First-principles data

## MnScS<sub>2</sub> (P4/mmm, #123)
HSE06 hybrid DFT results
remark: doubtful: it includes the strain energy of another functional's geometry
energy of mixing from ScS and MnS in the Fm-3m structure: 17.83 meV/atom